First-principles data

Nb₅ZrN₆ (R32), +1.5% biaxial strain in the (10-10) plane; DFT (PBEsol) (remark: doubtful: the average over energy may be far from the value at the Fermi level itself, and can even change the other way); mean density of states in a window of roughly ±0.4 eV centred on EF 0.286 states/eV per atom
Co2Pt3Si10 (I4/mmm), -1.2% biaxial strain in the (001) plane; DFT (PBEsol); mean density of states in a window of roughly ±0.4 eV centred on EF 0.182 states/eV per atom; total energy per atom referenced to zero strain 2.189 meV/atom; mean in-plane stress (negative in compression) -2.026 GPa
Mo3NbS4Se4 (P3m1); PBE+D3(BJ); mean density of states in a window of roughly ±0.4 eV centred on EF 0.200 states/eV per atom
AlNbTi₂C₂ (P3m1), at 12 GPa; DFT (PBE); mean density of states in a window of roughly ±0.4 eV centred on EF 0.313 states/eV per atom
ReMo₃S₈ (P6̄m2), +1.6% biaxial strain in the (0001) plane; GFN1-xTB (tight binding) (remark: doubtful: it relaxed to a cell whose proportions differ from the given one's by over 8%); mean density of states in a window of roughly ±0.4 eV centred on EF 0.201 states/eV per atom; total energy per atom referenced to zero strain 5.396 meV/atom; mean in-plane stress (negative in compression) 2.940 GPa
WMo2N3 (Cmc21), -0.75% biaxial strain in the (001) plane; r2SCAN meta-GGA; mean density of states in a window of roughly ±0.4 eV centred on EF 0.446 states/eV per atom; total energy per atom referenced to zero strain 2.725 meV/atom; mean in-plane stress (negative in compression) -5.398 GPa
SnNi₂Nb₈Si (P422), +0.75% biaxial strain in the (110) plane; DFT (PBEsol); mean density of states in a window of roughly ±0.4 eV centred on EF 0.888 states/eV per atom; total energy per atom referenced to zero strain 1.710 meV/atom; mean in-plane stress (negative in compression) 2.507 GPa
In₂Ag₈AuSb (Amm2), +0.8% biaxial strain in the (001) plane; DFT (PBE); mean density of states in a window of roughly ±0.4 eV centred on EF 0.312 states/eV per atom; total energy per atom referenced to zero strain 0.609 meV/atom; mean in-plane stress (negative in compression) 0.636 GPa
HfTi₂O₅ (Cm), -1.2% biaxial strain in the (001) plane; GFN1-xTB (tight binding); mean density of states in a window of roughly ±0.4 eV centred on EF 0.892 states/eV per atom; total energy per atom referenced to zero strain 1.487 meV/atom; mean in-plane stress (negative in compression) -2.525 GPa
TiHfN (Pm); r2SCAN meta-GGA; mean density of states in a window of roughly ±0.4 eV centred on EF 0.438 states/eV per atom
Sn₂W₂S₅Te₃ (P3m1), +1% biaxial strain in the (0001) plane; r2SCAN+D3(BJ); mean density of states in a window of roughly ±0.4 eV centred on EF 0.222 states/eV per atom; total energy per atom referenced to zero strain 2.710 meV/atom; mean in-plane stress (negative in compression) 1.884 GPa
Sn₃Co₇Ag₂ (P3m1); DFT (PBE); mean density of states in a window of roughly ±0.4 eV centred on EF 1.098 states/eV per atom; spin polarization P close to the Fermi level -58.20 %; largest on-site spin moment 1.635 μB
ordered Ta₀.₇₅Nb₀.₂₅Co₂ (R3m); DFT (PBE); mean density of states in a window of roughly ±0.4 eV centred on EF 1.486 states/eV per atom; spin polarization P close to the Fermi level -10.02 %; largest on-site spin moment 0.334 μB
VWTa₄C₆ (P3m1), -3.6% biaxial strain in the (0001) plane, other dimensions held; rev-vdW-DF2; mean density of states in a window of roughly ±0.4 eV centred on EF 0.342 states/eV per atom; total energy per atom referenced to zero strain 71.96 meV/atom; mean in-plane stress (negative in compression) -33.73 GPa
Mo₅ZrN₆ (C2/m), +3% biaxial strain in the (010) plane; DFT (PBE); mean density of states in a window of roughly ±0.4 eV centred on EF 0.438 states/eV per atom
SnCdCu₂O₄ (P312), +3% biaxial strain in the (10-10) plane; DFT (PBEsol); mean density of states in a window of roughly ±0.4 eV centred on EF 0.192 states/eV per atom; mean in-plane stress (negative in compression) 6.778 GPa